With HSE06 on r2SCAN geometries, we obtain for an O atom (neighbours Ga at 1.83 Å (which has 4 O), Ga at 1.86 Å (3 O), Ga at 2.07 Å (5 O); 3.28 Å from the defect) at an O vacancy holding one H (charge 0; as H on metal; the missing O was bonded to 2 In and 1 Ga; nearest metals Ga at 2.0 Å, In at 2.0 Å, In at 2.1 Å, In at 3.7 Å and Ga at 3.7 Å) in amorphous In-Ga oxide (In:Ga = 1:1) (remark: a learned potential made the glass; it may ionize in a larger cell; this form is never the stable one in HSE06) a s contribution to the local spin moment in the PAW sphere of 0.012 electrons and a p-orbital spin population in the atom's PAW sphere of 0.053 electrons.
With ωB97M-V/SMD//B3LYP-D4, we obtain for the second transition state in the aqueous cleavage of the Si-O bond of Si(OSiH3)3-OSiH3 (a cluster model of SiO2) by HF with HCl (3 further explicit waters, etchant at 1 mol/L, its parts already together, associative path; at this point: H transfer) a WBI of the Si–O bond to the leaving group of 0.46, an IAO partial charge of the central Si of 1.90 e and a net atomic charge of the leaving O from IAO population analysis of -0.91 e.
Calculations on aniline adsorbed on bare tetragonal SrTiO3(001), TiO2-ended (intact molecule, surface coverage 0.83 nm^-2) with r2SCAN+rVV10 (remark: the real surface's reconstruction is left out) yield a min. d(N–Ti), adsorbate N to surface Ti of 2.29 angstrom, a largest C-N bond length change upon adsorption of 0.032 angstrom and a maximum change in C–C bond length upon adsorption of -0.012 angstrom.
Calculations on the reaction Ni(CH2CHCH2)2* → Ni(CH2CHCH2)(CH2CHCH)* + H* on Ni-terminated δ-Ni2Si(100) (axes b < a < c) precovered with 13.4 Si per nm² (1.05 nm² cell) with harmonic transition-state theory on r2SCAN+rVV10//rev-vdW-DF2 (remark: the same calculation in rev-vdW-DF2 missed its lab check on clean surfaces' barriers; the surface itself rearranges; may be too fast, as any rise to the separated fragments isn't counted) yield a log10 of the forward rate constant in s⁻¹ at 200 °C of -0.1, a log10 of the forward rate constant in s⁻¹ at 300 °C of 2.2, a log10 of the forward rate constant in s⁻¹ at 400 °C of 3.8 and a common logarithm of the reaction probability per molecule striking the surface from the gas at 300 °C of 0.0.
Calculations on gaseous Mo(OAc)3 (name: tris(acetato)molybdenum) with G0W0@ωB97X-D3(BJ)//ωB97X-D3(BJ) (remark: not checked against measurements) yield an electron binding energy of occupied level 1, numbered downward from the highest with degenerate levels taken together of 8.3 eV, an electron binding energy of occupied level 2, numbered downward from the highest with degenerate levels taken together of 11.0 eV, an electron binding energy of occupied level 3, numbered downward from the highest with degenerate levels taken together of 11.3 eV, an electron binding energy of occupied level 4, numbered downward from the highest with degenerate levels taken together of 11.7 eV, an electron binding energy of occupied level 5, numbered downward from the highest with degenerate levels taken together of 12.1 eV and an electron binding energy of occupied level 6, numbered downward from the highest with degenerate levels taken together of 12.3 eV.
With DFT-r2SCAN, we obtain for an O atom (neighbours Ga at 1.83 Å (which has 4 O), Zn at 1.93 Å (4 O), Zn at 1.98 Å (5 O); 3.64 Å from the defect) at an O vacancy with one H 4.0 Å away (charge -1; as H on metal; the missing O was bonded to 1 In, 1 Ga and 1 Zn; the metals nearest to the vacant site are Ga at 1.4 Å, In at 1.7 Å, Zn at 2.2 Å, Zn at 3.3 Å and In at 3.5 Å) in amorphous InGaZnO4 (a-InGaZnO4) (remark: such values missed their lab check; a learned potential made the glass; metals trap two of the electrons, and in HSE06 such forms are almost never as stable as charge +1) a nuclear quadrupole coupling constant C_Q of ¹⁷O of 4.47 MHz and an asymmetry parameter of the nuclear quadrupole interaction of 0.36.
Calculations on N on S's site next to W on Mo's site in 2H-MoS2 [P63/mmc] (2H polytype, at the measured lattice, charge -1, Cs symmetry, local vibrational mode: the 2nd highest of 4) with DFT-r2SCAN yield an isotopic shift in harmonic frequency on replacing the defect's ¹⁴N with ¹⁵N of -17.3 cm-1.
With HSE06 + one-dimensional multiphonon theory, we obtain for the vacancy-Ge pair (v_Ga–Ge_Ga) in alpha-gallium(III) nitride (N↑ − N↓ equivalent to 1 μB at q = -1 and 0 μB at q = -2) (remark: from an extrapolated curve; other routes probably dominate; such values missed their lab check badly, and real capture can be far faster) a σp (direct multiphonon, 300 K, q = -2) of 1.9e-21 cm², a σp (direct multiphonon, 150 K, q = -2) of 9.4e-22 cm², a σp (direct multiphonon, 450 K, q = -2) of 7.4e-21 cm², a Cp (300 K, direct multiphonon capture, defect charge q = -2 before capture) of 1.9e-14 cm³/s and a thermal activation energy of σp near 300 K, hole capture by the defect in charge state -2 of 0.06 eV.
Calculations on the gas-phase ligand exchange Ni(CH2CHCH2)Cp + SiH2I2 → NiCpI + SiH2ICH2CHCH2 with CCSD(T)//ωB97X-D3(BJ) (remark: not checked against measurements; a large T1 diagnostic) yield a heat of reaction ΔH at 298 K of 25.8 kJ/mol.
With RPBE at r2SCAN's lattice, we obtain for the Si-Ga pair (Si_C–Ga_Si) in 4H-silicon carbide (4H polytype, charge state 0, point group Cs) a mean Si–Si distance (defect Si to 3 neighbours) of 2.156 angstrom.
Calculations on the etch step (*Ge)(*GeH)2GeI + HI(g) → (*GeH)2GeI2 + *GeH (HI breaking the Ge-Ge back bond) on Ge(110):H (1 H per top Ge) (simulation box with 1.36 nm² in-plane area) with r2SCAN+rVV10 (remark: other bonds change too) yield a length of the new germanium–iodine bond in the reaction product of 2.56 angstrom and a length of the new germanium–hydrogen bond in the reaction product of 1.55 angstrom.
Calculations on the recoil ejection of Ru from the surface of Ru(0001), with a quarter layer of O in hcp hollows (2×2) (kick along the outward normal to the Ru atom, which has 10 Ru-Ru and 1 Ru-O bonds to the surface and lies 1.14 Å below the highest atom, 1.01 nm² cell at 0 K, one trajectory after a recoil of 9.66 eV) with r2SCAN molecular dynamics yield an instantaneous Ek of Ru in the surface-normal direction at 13.82 fs of 8.09 eV, an instantaneous Ek of Ru in the surface-normal direction at 25.67 fs of 6.80 eV, an instantaneous Ek of Ru in the surface-normal direction at 41.13 fs of 5.58 eV, an instantaneous Ek of Ru in the surface-normal direction at 58.47 fs of 4.14 eV, an instantaneous Ek of Ru in the surface-normal direction at 76.47 fs of 2.99 eV and an instantaneous Ek of Ru in the surface-normal direction at 97.47 fs of 2.04 eV.
Calculations on an O atom (bonded to 1 In and 2 Zn; 3.01 Å from the defect) at an O vacancy (charge 0; the missing O was bonded to 2 In and 2 Zn; nearest metals In at 1.7 Å, Zn at 2.1 Å, Zn at 2.4 Å, In at 2.6 Å and Zn at 3.2 Å) in amorphous indium-zinc oxide (1:2 In:Zn) with LAK on r2SCAN geometries (remark: such values missed their lab check; a learned potential made the glass; it may ionize in a larger cell) yield a nuclear quadrupole coupling constant C_Q of ¹⁷O of 4.49 MHz.
Calculations on SiCl4 adsorbed on Si-terminated PtSi(011) (axes b < a < c) precovered with 3.8 CH2CHCH2 per nm² (slab area 1.58 × 10⁻¹⁴ cm² per cell) with RPBE//rev-vdW-DF2 (remark: the same calculation in rev-vdW-DF2 missed its lab check on clean surfaces) yield an energy of adsorption (negative = exothermic) of 0.34 eV and a change in adsorbate binding energy from the clean surface (positive = weakened, negative = strengthened) of 0.10 eV.
With ωB97M-V/C-PCM//B3LYP-D4, we obtain for Si-Si oxidation in SiH(OH)2-SiH3 (Si cluster model) by aqueous H2O2 + HCl (+3 explicit H2O, [preassociated etchant] = 1 M, stepwise oxidation) (remark: this method missed its lab check) a Gibbs free energy of association of the separated reactants into the reactant complex at 25 °C of 10.1 kJ/mol, a Gibbs energy change at 25 °C on going from the separated reactants to transition state 1 (Si-O formation accompanied by 2 H transfers) of 49.2 kJ/mol, a ΔGIM relative to the sum of the isolated reactants (adduct intermediate, T = 25 °C) of 35.1 kJ/mol, a second transition-state free energy at 25 °C for silicon–oxygen bond formation with hydrogen transfer and cleavage of the Si–Si and O–O bonds, referenced to infinitely separated reactants of 89.2 kJ/mol and a ΔG of the product complex vs. separated reactants (25 °C) of -549.0 kJ/mol.
With HSE06 on r2SCAN geometries, we obtain for an isolated Ir atom dissolved in a-SiOₓ of composition x = 1.75 (0 charge state, average over supercells) (remark: not checked against measurements; the glass is a bond-switching model) an effective migration barrier over 10 Å, measured from the lowest site of 3.28 eV.
With r2SCAN+rVV10, we obtain for polar orthorhombic (Pca21) Hf0.5Zr0.5O2 with Na on 6.25% of the cation sites and compensating vacancies on 4.69% of the O sites (zero stress, single Hf15Zr15Na2O61 SQS, single domain, axis 1 ∥ long axis, axis 3 ∥ P (fluorite reference)) (remark: not checked against measurements) a C11 of 290 GPa, a C22 of 366 GPa, a C33 of 381 GPa, a C23 of 128 GPa, a C13 of 106 GPa and a C12 of 139 GPa.
With rev-vdW-DF2, we obtain for an ordered monolayer of the thiol C6H6S (R-SH → RS* + H*, R = phenyl, H* on a surface anion) on pristine α-Al2O3(1-102) (4.11 molecules/nm², 2 per cell) (remark: this kind of calculation missed its lab check; such changes were mostly too negative) a change in work function after coating, taken as the vacuum-level step with band bending neglected of 0.31 eV.
With RPBE + harmonic transition-state theory on rescaled r2SCAN geometries and vibrations, we obtain for interstitial Cl (Cl_i) diffusion in tungsten semicarbide (W2C) [P-31m, No. 162] (fastest diffusion direction, in the (001) plane, p(HCl) = p(H2) = 1 bar, assuming a dilute solution and no compound formation) (remark: not checked against measurements; reaching this path from the most stable site may cost more) a log10 P (permeability in atoms/m/s, T = 100 °C) of -87.8, a log10 P (permeability in atoms/m/s, T = 400 °C) of -41.3 and a log10 P (permeability in atoms/m/s, T = 800 °C) of -19.7.
Calculations on aqueous-phase [Co(C7H6N2)(OH)(H2O)3]+ (trigonal bipyramidal, quartet, ligand bound by 1 ring N, protonated at ring N; ligand, in any protonation state: benzimidazole) with ωB97M-V/SMD//B3LYP-D4 with no outer waters yield an orbital energy of the HOMO of -8.975 eV, a LUMO energy (may be a diffuse state) of 0.570 eV, a continuum-model energy of solvation of -310.0 kJ/mol and a dipole moment relative to the centre of mass of 8.99 D.
With DFT-r2SCAN, we obtain for InGaZnO4 (R3m) with Ta on 4% of the In sites (4.9×10²⁰ cm⁻³) (crystal with Ga and Zn in separate layers, periodic array of neutral dopants, at the undoped r2SCAN lattice, site symmetry 3m) (remark: not checked against measurements) a mean nearest-neighbour distance of tantalum of 2.017 angstrom, a minimum nearest-neighbor bond length d_min of Ta of 1.986 angstrom, a maximum nearest-neighbour distance of Ta of 2.047 angstrom, an off-centre displacement of tantalum of 0.08 angstrom and a mean bond distance between the atom to be replaced and its first neighbours in the perfect host crystal of 2.188 angstrom.
With DFT-HSE06, we obtain for the nitrogen-vacancy–fluorine complex near the interface of HfO2-capped GaN(0001) (1.5 Å deep in GaN, interface 1, Ga-face (0001) GaN/HfO2) (remark: one site in one model; includes a wider rearrangement of the stack; its depth differs with its charge; not checked against measurements) a detachment energy of fluorine as a free atom, with the charge state staying at 0 of 5.17 eV.
Calculations on Na substituting for Ga (Na_Ga) in cubic gallium antimonide (charge state -2, Na relaxed off-center, resembling an interstitial–vacancy pair) with PBEsol (partly with r2SCAN force constants) + T-matrix (remark: not checked against measurements; the defect's scattering is probably a little low; a charged defect's resonance can depend on the cell's size; from a small supercell, whose images affect the defect strongly; the host's gap nearly or wholly closes in this functional) yield a lowest frequency of resonant phonon scattering, identified from phase shifts, sharp or broad of 1.2 THz.
Calculations on the C-Be pair (C_i–Be_C) in diamond (carbon) (charge -1, spin 1/2, about C1 symmetry, nucleus: Be with 5 C at 1.59 to 1.82 Å, part of the defect, 1.59 Å from the atom with the most spin) with r2SCAN on HSE06 geometries (remark: this charge is never the stable one) yield an A_iso(⁹Be) of 4.52 MHz, a ⁹Be anisotropic hyperfine parameter b (A∥ = a + 2b) of -0.95 MHz, a ⁹Be quadrupole coupling constant of 1.24 MHz and a spin-up minus spin-down electron count in the atom's Voronoi cell of 0.006 electrons.
Calculations on the third transition state in the aqueous oxidation of the Ge-Si bond of Ge(SiH3)(OH)2-SiH3 (a cluster model of SiGe) by H2O2 with NH3 (3 further explicit waters, etchant at 1 mol/L, its parts already together, multistep oxidation; at this point: Ge-O forms, O-O breaks and H transfer) with B3LYP-D4/C-PCM yield a Ge–Si distance to the leaving group of 3.034 angstrom, an absolute value of the imaginary frequency of 63 cm-1, a germanium–oxygen separation along the forming bond of 2.697 angstrom and an angle between the forming bond and the leaving-group bond of 34 °.
With r2SCAN+rVV10, we obtain for the band of the Si-H stretch of SiH bonded to three Si (2 modes per cell) beside the reacting site before the step PH3(g) → PH2* + H* (at two bonded surface atoms (bare Ge and bare Ge)) on otherwise H-covered Si(110) (1.3 nm² cell) (remark: not checked against measurements) an out-of-plane IR intensity per cell of 26 km/mol.
With optB88-vdW//rev-vdW-DF2, we obtain for MoF6 adsorbed on Mo(110) already carrying 5.3 CO adsorbates per square nanometre (slab area 1.12 × 10⁻¹⁴ cm² per cell) (remark: the same calculation in rev-vdW-DF2 missed its lab check on clean surfaces; the layer rearranges into a higher form than its reference, and a lower one may exist; an adsorbed state may be short-lived) an energy of adsorption (negative = exothermic) of -2.56 eV and a change in adsorbate binding energy from the clean surface (positive = weakened, negative = strengthened) of 0.24 eV.
With RPBE, we obtain for a 3-atom Mg cluster on bare WC(0001), ending in W (lowest form found, unreacted with the surface) (remark: the same calculation in r2SCAN+rVV10 missed its lab check; a much lower form may have been missed; the program warned about an electronic state; the heaped form may be barely stable, or a saddle) a cluster binding energy per atom vs. separated adatoms on the surface (positive = bound) of 0.21 eV, a binding energy of one atom to the rest of the adsorbed cluster, relative to an isolated adatom (positive if bound) of 0.34 eV, an E/atom above the bulk metal of -0.16 eV and a binding energy per atom relative to free atoms (positive = bound) of 1.49 eV.
With transition-state theory on r2SCAN+rVV10, we obtain for a single gold adatom at an A-type step, with its square microfacet, on Re(0001) (remark: this method missed its lab check on barriers) a single-path rate of terrace migration by hopping at 25 °C of 4.1e+08 s⁻¹, a single-path rate of terrace migration by hopping at 100 °C of 2.1e+09 s⁻¹, a single-path rate of terrace migration by hopping at 250 °C of 1.3e+10 s⁻¹ and a single-path rate of terrace migration by hopping at 400 °C of 3.7e+10 s⁻¹.
With PBEsol on r2SCAN geometries, we obtain for an extra Ir atom in amorphous TiSi2O6 (charge +3, Fermi level at mid-gap, mean over cells' lowest sites) (remark: not checked against measurements; a learned potential made the glass; the glass settled further in some cells) a solution energy with bulk iridium as the reference state of 4.87 eV and a dissolution energy with respect to a free Ir atom of -3.50 eV.
With RPBE on r2SCAN geometries, we obtain for Na-for-Zr substitution in amorphous Ru50Zr50 (avg. over sites) (remark: not checked against measurements; a learned potential made the glass; only 1 site gave a value; sites were chosen for an easy hop of the host's atom) a binding energy to a neighboring Zr vacancy (positive = attractive) of 0.32 eV.
With r2SCAN+rVV10, we obtain for a C atom (bonded to 2 H and 2 C) of intact adsorbed EtCOOH on hydroxylated anatase TiO2(001), with 4.7 terminal OH per nm² (coverage 0.78 per nm²) (remark: the real surface's full reconstruction is left out) a shortest C–H bond of 1.09 angstrom, a longest C–H bond of 1.10 angstrom, a C-C bond length (min) of 1.50 angstrom, a d_max(C–C) of 1.52 angstrom and a vertical distance above the highest heavy atom of the adsorbate-free surface of 2.0 angstrom.